* Ba$_{2}$InReO$_{6}$ (space group #225), substitutional Tl on the In site, substituted fraction x = 1/4: r2SCAN meta-GGA DOS within ~0.4 eV of E$_{F}$ 0.141 states/eV per atom, spin polarization around the Fermi energy 79.71 %, total magnetization of the cell 6 μB, maximum site-projected spin moment 1.696 μB
* AgAl (space group #227), substitutional Ge on the Al site, substituted fraction x = 1/16: r2SCAN meta-GGA DOS within ~0.4 eV of E$_{F}$ 0.320 states/eV per atom
* NbW$_{3}$S$_{3}$Se$_{5}$ (space group #6), substitutional As on the S site (site 2 of 3), substituted fraction x = 1/6: rVV10 DOS within ~0.4 eV of E$_{F}$ 0.442 states/eV per atom
* Cu$_{4}$Al$_{3}$ (space group #148), neutral Cu-on-Al antisite, 28-atom supercell: r2SCAN meta-GGA DOS within ~0.4 eV of E$_{F}$ 0.176 states/eV per atom
* MgZr$_{3}$Rh$_{4}$ (space group #166), neutral Mg vacancy, 32-atom supercell: rMS-RPBEl DOS within ~0.4 eV of E$_{F}$ 0.695 states/eV per atom
* Sr$_{2}$Pt$_{4}$Si$_{3}$ (space group #5): HLE17 DOS within ~0.4 eV of E$_{F}$ 0.561 states/eV per atom
* La$_{2}$Au$_{3}$Zn$_{6}$ (space group #157), neutral Au vacancy, 33-atom supercell: r2SCAN meta-GGA DOS within ~0.4 eV of E$_{F}$ 0.552 states/eV per atom
* Co$_{3}$Pt$_{2}$NiSi$_{3}$ (space group #156), substitutional Bi on the Si site (next to 7 Co and 1 Pt), substituted fraction x = 1/12: rVV10 DOS within ~0.4 eV of E$_{F}$ 0.711 states/eV per atom
* Ta$_{2}$Pd (space group #69), neutral Ta vacancy, 27-atom supercell: r2SCAN+rVV10+SOC DOS within ~0.4 eV of E$_{F}$ 0.750 states/eV per atom
* TaMo$_{2}$ (space group #164), neutral B in an interstitial position, 36-atom supercell: r2SCAN+SOC DOS within ~0.4 eV of E$_{F}$ 0.507 states/eV per atom
* YNiP (space group #194), neutral Ni-on-Y antisite (site 1 of 2), 36-atom supercell: r2SCAN meta-GGA (remark: doubtful: the average over energy may be far from the value at the Fermi level itself, and can even change the other way) DOS within ~0.4 eV of E$_{F}$ 0.479 states/eV per atom
* Hf$_{4}$ZrS$_{8}$Te$_{2}$ (space group #156): optB88-vdW DOS within ~0.4 eV of E$_{F}$ 0.240 states/eV per atom
* MgNi2O4 (space group I41/amd), Ca substituting for Mg, 1 in 4: DFT (PBEsol) DOS within ~0.4 eV of E$_{F}$ 0.469 states/eV per atom, spin polarization around the Fermi energy 85.19 %, total magnetization of the cell 8 μB, maximum site-projected spin moment 0.862 μB
* UPt5 (space group F-43m), Au substituting for Pt (6-fold site), 20% Au: DFT-LDA DOS within ~0.4 eV of E$_{F}$ 1.568 states/eV per atom, spin polarization around the Fermi energy 60.57 %, total magnetization of the cell 1.131 μB, maximum site-projected spin moment 1.190 μB
* MgPd$_{2}$Ga (space group #123), neutral Ga-on-Pd antisite, 32-atom supercell: DFT (PBEsol) DOS within ~0.4 eV of E$_{F}$ 0.369 states/eV per atom
* Mg$_{2}$AuIn (space group #123): DFT-LDA DOS within ~0.4 eV of E$_{F}$ 0.346 states/eV per atom